Computed values

wurtzite GaN (P63mc), vacancy of Ga next to a vacancy of N, net spin 2 μB at charge +2 and 1 μB at charge +1 by HISS (remark: such barriers missed their lab check, and real ones can be far lower) -> Marcus capture barrier (electron capture at charge +2) 1.52 eV, Marcus capture barrier (hole capture at charge +1) 0.09 eV
NH2/NH-terminated amorphous Si3N4 (4.3 NH2/nm², 4.3 NH/nm²), reaction N-H* + RuCpEt(CO)2 → N-RuEt(CO)2* + CpH (RuCpEt(CO)2 = dicarbonyl(cyclopentadienyl)(ethyl)ruthenium) at a full inhibitor layer of acetylacetone (enol) (bound by Hacac + NH2* → C5H7O2* + NH3; 3.4 per nm²), 1.16 nm² supercell, gas pressure 10 Pa by transition-state theory on HSE06-D3(BJ)//r2SCAN+rVV10 (remark: not checked against measurements; from a constrained structure, not a true saddle; its edge-sharing tetrahedra may be unusually reactive; one patch of a glass that a learned potential made; the final products' energy is unknown; the slab has a lower form; with estimated vibrations) -> log10 of the net rate per site in s⁻¹, ignoring competing reactions (150 °C) -62.6, log10 of the net rate per site in s⁻¹, ignoring competing reactions (250 °C) -51.0, log10 of the net rate per site in s⁻¹, ignoring competing reactions (350 °C) -43.0
Pd3B (Pnma, #62), r2SCAN cell and atomic positions, with b > a > c by r2SCAN + Boltzmann transport with a constant relaxation time (remark: this method missed its lab check on Hall coefficients for a constant mean free path) -> ordinary weak-field Hall coefficient at 295 K (negative if electron-like) (field along a) 0.642 ×10⁻¹⁰ m³/C, ordinary weak-field Hall coefficient at 295 K (negative if electron-like) (field along b) 0.542 ×10⁻¹⁰ m³/C, ordinary weak-field Hall coefficient at 295 K (negative if electron-like) (field along c) -4.62 ×10⁻¹⁰ m³/C, ordinary weak-field Hall coefficient at 295 K (negative if electron-like) (averaged over directions) -1.15 ×10⁻¹⁰ m³/C
a-MoO3 surface (4.1 OH nm⁻²) representing the native oxide of molybdenum, MoO2Cl2 adsorbed on a full inhibitor layer of acetylacetone (enol) (bound by Hacac + OH* → C5H7O2* + H2O; 4.1 per nm²), less one molecule per cell,, surface cell area 1.46 nm² by r2SCAN+rVV10 (remark: it binds more strongly between the inhibitors; one patch of a glass that a learned potential made; the inhibitor has turned some surface atoms into loose molecules, and may etch) -> shortest distance from the molecule's Mo to an inhibitor's H 2.93 Å, height of the precursor's Mo above the undisturbed layer's top heavy atom -1.4 Å, net Bader charge of the adsorbed molecule -0.05 e
the aqueous cleavage of the Si-H bond of SiF3-H by F⁻, 3 further explicit waters, etchant at 1 mol/L, associative path by DLPNO-CCSD(T)/CBS//B3LYP-D4 plus ωB97M-V/SMD solvation (remark: this method missed its lab check; no saddle was found, so a constrained structure stands in for it) -> Gibbs energy of the first transition state relative to the separated reactants (Si-F forms, 25 °C) 32.7 kJ/mol
gaseous Co(OH)2, name: dihydroxocobalt by binary-encounter-Bethe (BEB) theory on Hartree-Fock orbitals with an ωB97M-V threshold (remark: not checked against measurements; Hartree-Fock's electronic state may differ from DFT's) -> peak total electron-impact ionization cross section 6.65 Å², electron energy at the peak of the ionization cross section 102 eV
fcc rhodium (100) surface beneath a thin melt-quenched layer of TaN, 43×10¹⁴ atoms/cm² in the layer, 2-sample average, 116 Å² lateral cell by r2SCAN + Boltzmann transport (remark: this method missed its lab check; a learned potential made the layer) -> diffuseness 1 - p of electron scattering (share of drift momentum lost, 0 if specular) 0.769, added resistivity times thickness per surface of a thick film 5.12 μΩ cm nm
otherwise H-passivated Si(110) surface, reaction SiH2Cl2(g) → SiHCl2* + H* (dissociative adsorption) at two bonded surface atoms (bare Ge and bare Ge), 1.25 nm² supercell by r2SCAN+rVV10 -> Si-Ge distance at the transition state (a bond that the reaction forms) 2.76 Å, H-Ge distance at the transition state (a bond that the reaction forms) 1.70 Å, Si-H distance at the transition state (a bond that the reaction breaks) 1.72 Å, lower bound on the transition state's imaginary frequency 128 cm-1
hydrogen interstitial (H_i) in amorphous InGaZnO4, mean value over the sites by DD-PBE0 (remark: a learned potential made the glass; not checked against measurements; in r2SCAN it would probably ionise first at some sites) -> lowest single-hop barrier (charge -1, H moves among the metals) 0.81 eV
self-trapped hole center in the peroxide configuration (q = +2) in amorphous In-Ga-Zn oxide (4:1:1 cation ratio), avg. of sites at the VB top, EF at the CB bottom, vs. perfect film by DD-PBE0 (remark: a learned potential made the glass; not checked against measurements, and a related check on crystals missed) -> formation energy (charge +2) 3.16 eV
the aqueous cleavage of the Si-N bond of Si(OH)3-NHSi(OH)3 (a cluster model of silicon nitride) by OH⁻, 3 further explicit waters, etchant at 1 mol/L, associative path by r2SCAN-D4/SMD//B3LYP-D4 (remark: this method missed its lab check; ωB97M-V's Si-N barriers are far below those from measured etch rates) -> Gibbs energy barrier at 25 °C (largest rise from the reactants or any minimum reached first) 48.2 kJ/mol, log10 of the Eyring rate per bond in s⁻¹ (25 °C, 1 mol/L of etchant) 4.3
gaseous SnMe3(OSiH3)⁺, doublet, cation of: trimethyl(siloxo)tin by ωB97X-D3(BJ) -> Hirshfeld charge on the Sn atom 0.76 e, least positive Hirshfeld charge on one methyl ligand 0.06 e, most positive Hirshfeld charge on one methyl ligand 0.28 e, Hirshfeld charge on the siloxo ligand -0.17 e, Hirshfeld spin population on the Sn atom 0.14, lowest Hirshfeld spin population on one methyl ligand 0.04
hydroxylated α-Al2O3(0001), with 15.3 bridging OH per nm², ordered monolayer of the aminosilane C22H49NSi (O-H* + R-SiMe2(NMe2) → O-SiMe2R* + HNMe2, R = octadecyl), 2.04 molecules per nm², 2 per cell by r2SCAN+rVV10 on rev-vdW-DF2 geometries (remark: this kind of calculation missed its lab check; such changes were mostly too negative) -> change in work function on coating (the step in the vacuum level, with no band bending) 0.39 eV
the transition state of the gas-phase reaction MoOF4 + Si(OOH)(OSiH3)3 → MoO(OOSi(OSiH3)3)F3 + HF, singlet path; second reactant: a molecular model of a hydroperoxide; surface modeled: silica by ωB97X-D3(BJ) (remark: another of the model's groups binds in the highest saddle, which may lie too low) -> Mo-F distance (breaking bond) 2.20 Å, Mo-F Mayer bond order (breaking bond) 0.39, H-O distance (breaking bond) 1.18 Å, H-O Mayer bond order (breaking bond) 0.52, Mo-O distance (forming bond) 2.19 Å, Mo-O Mayer bond order (forming bond) 0.48
hydroxylated monoclinic HfO2(-111), with 2.3 terminal OH and 2.3 bridging OH per nm², C atom (bonded to 2 H and 2 C) of intact adsorbed Si(nPr)Cl3, coverage 0.76 per nm² by HSE06 ΔSCF on r2SCAN+rVV10 geometries (remark: not checked against measurements; at best metastable, as a reacted form is lower) -> core-level C 1s binding-energy shift (relative to C bonded to 2 H and 2 C in gaseous Si(nPr)Cl3) -0.98 eV
diamond cubic silicon (Fd-3m, #227), substitutional N atom complexed with the O interstitial (N(Si)–O(i)), charge state -1 by r²SCAN (remark: such values missed their lab check; one k-point can split like atoms by about 0.3 eV; the frozen core may make Si's shifts 10 to 20% too large) -> initial-state Si 2p binding-energy shift from the perfect crystal (one atom 3.2 Å from the defect's centre) -0.21 eV, initial-state Si 2p binding-energy shift from the perfect crystal (one atom 3.3 Å from the defect's centre) -0.05 eV, initial-state Si 2p binding-energy shift from the perfect crystal (one atom 3.6 Å from the defect's centre) -0.34 eV, initial-state Si 2p binding-energy shift from the perfect crystal (one atom 3.7 Å from the defect's centre) -0.43 eV, initial-state Si 2p binding-energy shift from the perfect crystal (one atom 4.0 Å from the defect's centre) -0.48 eV, initial-state Si 2p binding-energy shift from the perfect crystal (one atom 4.1 Å from the defect's centre) -0.45 eV
Al(CH3)2BrCl* dissociation to Al(CH3)2Cl* + Br* on the (110) face of the γ phase of TiAl, Al-terminated by RPBE//rev-vdW-DF2 -> activation barrier from the adsorbed reactant 0.64 eV
α-PbO2-type TiO2 with 1 Al for Ti and 1 Sb for Ti in 16 formula units, lowest arrangement found, stress-free, space group P1 by r2SCAN+rVV10 (remark: not checked against measurements; the α-PbO2-type cell's phonons weren't tested) -> shortest lattice constant 4.529 Å, middle lattice constant 4.894 Å, longest lattice constant 5.490 Å, volume per formula unit 30.43 Å³, largest displacement from an ideal site 0.13 Å
amorphous oxide with a metal composition of In:Ga:Zn = 1:2:1, O atom (bonded to 2 Ga and 1 Zn; 2.41 Å from the defect) at an O vacancy holding two H (charge +2; as one H on metal and a hydroxyl; the missing O was bonded to 1 In, 2 Ga and 1 Zn; nearest metals Ga at 1.7 Å, Ga at 2.2 Å, In at 2.4 Å, Zn at 2.5 Å and Zn at 3.6 Å) by HSE06 on r2SCAN geometries (remark: such values missed their lab check; a learned potential made the glass) -> quadrupole coupling C_Q of ¹⁷O 5.88 MHz
Hf0.5Zr0.5O2 in the centrosymmetric orthorhombic Pbcn structure with gadolinium substituting for 3.12% of the cations and fluorine for 1.56% of the anions, no applied stress, one SQS realization with cell contents Zr16Hf15GdO63F by GGA-PBEsol (remark: not checked against measurements) -> energy relative to the polar Pca21 phase 89.0 meV per formula unit
the second intermediate in the aqueous cleavage of the Si-O bond of SiH(OSiH3)2-OSiH3 (a cluster model of hydrogen silsesquioxane) by HF with H3O⁺, 3 further explicit waters, etchant at 1 mol/L, its parts already together, associative path; at this point: adduct by B3LYP-D4/C-PCM -> Si-O distance (bond to the leaving group) 2.017 Å, Si-F distance (new bond) 1.698 Å, angle between the new bond and the bond to the leaving group 178 degrees
amorphous In-Ga-Zn oxide (In:Ga:Zn = 2:1:2), Ga atom (with a share of the trapped electrons; neighbours O at 1.86, 1.87 and 1.96 Å; nearest metal Zn at 2.47 Å; 4.33 Å from the defect) at an O vacancy holding one H (charge -1; as H on metal; the missing O was bonded to 2 In and 2 Zn; nearest metals Zn at 2.0 Å, In at 2.1 Å, In at 2.3 Å, Zn at 2.4 Å and Ga at 2.7 Å) by r²SCAN (remark: not checked against measurements; a learned potential made the glass; it may ionize in a larger cell; metals trap two of the electrons, and in HSE06 such forms are almost never as stable as charge +1; without the cell's charged background, about 0.2 eV higher per unit of positive charge; with the core hole its sign may differ) -> initial-state Ga 1s binding-energy shift (relative to its element's mean in the defect-free film) -0.01 eV, initial-state Ga 1s binding-energy shift (relative to the same atom without the defect) 0.01 eV
isolated system of one neutral zinc atom and one neutral tin atom, screened-to-unscreened ratio of the internuclear potential, for the lowest state found by scalar-relativistic r2SCAN (remark: not checked against measurements) -> screening function (0.3 Å apart) 0.128, screening function (0.35 Å apart) 0.100, screening function (0.4 Å apart) 0.0806, screening function (0.45 Å apart) 0.0648, screening function (0.5 Å apart) 0.0512, screening function (0.6 Å apart) 0.0330
fcc rhodium, no grain boundaries, completely diffuse surface scattering, orientation average by r2SCAN + a Boltzmann size-effect model -> thin-film resistivity at 295 K (5 nm thick) 7.61 μΩ cm, thin-film resistivity at 295 K (10 nm thick) 6.05 μΩ cm, thin-film resistivity at 295 K (20 nm thick) 5.24 μΩ cm, thin-film resistivity at 295 K (50 nm thick) 4.77 μΩ cm
wet-chemical oxidation by aqueous HO2⁻ of the Si-Si bond of Si(OH)2-Si on a Si(100)-like edge of a 10-atom Si cage cluster passivated with H, 3 additional explicit water molecules, 1 M etchant, stepwise oxidation by B3LYP-D4/C-PCM (remark: this method missed its lab check) -> Gibbs energy rise at 25 °C (between the two points that set ωB97M-V's barrier) 48.9 kJ/mol
As dangling bond (backed by one Al, one Ga and one In) with added F near the interface of Al2O3 on As-terminated In0.5Ga0.5As(001), 1.1 Å deep in In0.5Ga0.5As, interface 1, top As-terminated In0.5Ga0.5As(001)/Al2O3 interface by HSE (remark: one site in one model; the site was built around H, so may be tight; a lower structure may be missing; the passivant doesn't stay bonded at the defect; the defect moves or rebonds away from this site; not checked against measurements) -> passivation reaction energy (negative if exothermic) exchanging atoms with F2 molecules (Fermi level at mid-gap of In0.5Ga0.5As) -4.29 eV, passivation reaction energy (negative if exothermic) from HF, releasing 1/2 H2 (Fermi level at mid-gap of In0.5Ga0.5As) -1.38 eV
isolated system of one neutral arsenic atom and one neutral tin atom, lowest electronic state found, relative to the separated-atom limit by scalar-relativistic MP2 (remark: not checked against measurements) -> interaction energy (1.4 Å apart) 29.79 eV, interaction energy (1.5 Å apart) 18.58 eV, interaction energy (1.6 Å apart) 11.04 eV, interaction energy (1.8 Å apart) 2.566 eV, interaction energy (2 Å apart) -0.997 eV, interaction energy (2.2 Å apart) -2.191 eV
isolated system of one neutral oxygen atom and one neutral tin atom, lowest electronic state found, relative to the separated-atom limit by scalar-relativistic MP2 (remark: not checked against measurements) -> interaction energy (0.2 Å apart) 7499.7 eV, interaction energy (0.25 Å apart) 4630.7 eV, interaction energy (0.3 Å apart) 3034.6 eV, interaction energy (0.35 Å apart) 2102.1 eV, interaction energy (0.4 Å apart) 1516.8 eV, interaction energy (0.45 Å apart) 1112.7 eV
gas-phase electron-impact dissociative ionization Mg(OH) + e⁻ → Mg⁺ + OH + 2e⁻ by r2SCAN-D4//ωB97X-D3(BJ) (remark: not checked against measurements) -> thermochemical threshold energy at 0 K 10.62 eV
substitutional tin (Sn_In) with additional hydrogen near the a-HfO2/a-In3GaZn2O8 heterointerface, d_int = 6.6 Å (in a-In3GaZn2O8, from interface #1) by r²SCAN (remark: one site in one model; not checked against measurements) -> binding energy (positive if bound) relative to interstitial H 6.3 Å into the amorphous In3GaZn2O8 (Fermi level at the VBM of amorphous In3GaZn2O8) 0.15 eV, binding energy (positive if bound) relative to interstitial H 6.3 Å into the amorphous In3GaZn2O8 (Fermi level at mid-gap of amorphous In3GaZn2O8) 0.15 eV, binding energy (positive if bound) relative to interstitial H 6.3 Å into the amorphous In3GaZn2O8 (Fermi level at the CBM of amorphous In3GaZn2O8) 0.15 eV
*CH2CHCH → *CHCHCH + *H on the Ni/Si-terminated NiSi(111) facet by optB88-vdW//rev-vdW-DF2 (remark: the same calculation in rev-vdW-DF2 missed its lab check) -> activation barrier from the adsorbed reactant 0.87 eV
gas-phase ion-pair formation e⁻ + BMe2(NEt2) → BMe2⁻ + NEt2⁺ (rearranged) + e⁻ by ωB97M-V//ωB97X-D3(BJ) (remark: not checked against measurements) -> thermochemical threshold energy at 0 K 10.34 eV